RuSbAs (P21/c), (001) surface, 11.4 Å film by DFT-r2SCAN => E_surf 1.83 J m-2
Ag1 Lu1 Te2 (11-20) surface (P-3m1, #164), 10.6 Å thick film by PET-OMAD-S (machine-learned potential) => E_surf 0.46 J m-2
Bi2 Ca1 Zn2 (10-11) surface (P-3m1, #164), 10.4 Å thick film by r2SCAN+SOC => E_surf 0.29 J m-2
Pt3 V2 Zn1 (110) surface (P4/mmm, #123), 5.8 Å thick film by DFT-PBEsol => E_surf 2.57 J m-2
Mn1 Sb1 Ti1 (010) surface (Pnma, #62), 5.7 Å thick film by DFT-PBEsol (remark: doubtful) => E_surf 1.63 J m-2
Y3CoTe (P21/m), (110) surface, 10.4 Å film by MACE-MPA-0 (machine-learned potential) => E_surf 0.92 J m-2
ordered Ba0.5Sr0.5Te (11-20) surface (R3m, #160), 9.4 Å thick film by DFT-r2SCAN => E_surf 0.53 J m-2
Ag2 In5 Sr1 (010) surface (Immm, #71), 12.2 Å thick film by DFT-PBEsol => E_surf 0.74 J m-2
Ge1 Pt1 Sc1 (001) surface (Pnma, #62), 14.8 Å thick film by WC (remark: doubtful: it includes the strain energy of another functional's geometry) => E_surf 1.92 J m-2
Cu1 Pt3 (10-10) surface (R-3m, #166), 4.7 Å thick film by DFT-r2SCAN => E_surf 1.92 J m-2
Co3 Hf2 Zr1 (110) surface (P4/mmm, #123), 8.8 Å thick film by DFT-HSE06 (remark: doubtful: it includes the strain energy of another functional's geometry) => E_surf 2.32 J m-2
SrCeI4 (C2/c), (100) surface, 8.3 Å film by CHGNet 0.3.0 (machine-learned potential) => E_surf 0.07 J m-2